Calculated properties

CoMnRuV [No. 216], (110) face, 4.1 Å slab by DFT (LDA) (remark: doubtful) => magnetization M 0.88 μ_B/atom
Al3Co3Ni [No. 160] by DFT-PBEsol => magnetization M 0.38 μ_B/atom
CrCu2S4Sn [No. 111] by DFT-r2SCAN => magnetization M 0.50 μ_B/atom
Pt3Ag2, (0001) film, about 12 Å thick, with Ni for the outermost Pt by rev-vdW-DF2 => magnetization M 0.21 μ_B/atom
BCo3 [No. 62] by DFT-HSE06 => magnetization M 1.24 μ_B/atom; vs expt.: saturation moment per atom = 0.833 μB (Fe3C type)
AgCl6CrTl2 [No. 12] by DFT-r2SCAN => magnetization M 0.30 μ_B/atom
Hf2IrMn [No. 123], (110) face, 11.2 Å slab by BEEF-vdW => magnetization M 0.30 μ_B/atom
Co2Fe2Ni [No. 107] by DFT-r2SCAN => magnetization M 1.99 μ_B/atom
MnNb2Si2 [No. 127], (100) face, 12.6 Å slab by DFT-HSE06 (remark: not the ground state) => magnetization M 0.66 μ_B/atom
CoS4Zr2 [No. 8], (010) face, 5.4 Å slab by DFT-PBEsol => magnetization M 0.24 μ_B/atom
FeKMo2O8 [No. 164], (10-10) face, 9.8 Å slab by r2SCAN+rVV10 => magnetization M 0.42 μ_B/atom
BiMnSe3 [No. 11] by DFT-PBEsol => magnetization M 0.59 μ_B/atom
I3Ni [No. 148], sheet, 2 ML by r2SCAN+D3(BJ) => magnetization M 0.25 μ_B/atom
GdPdTl [No. 189], (10-10) face, 6.7 Å slab by DFT-HSE06 => magnetization M 2.61 μ_B/atom
S4SnV [No. 74], (110) face, 9.8 Å slab by TM (remark: doubtful) => magnetization M 0.13 μ_B/atom
FeNbSe2 [No. 14] by GAM => magnetization M 0.52 μ_B/atom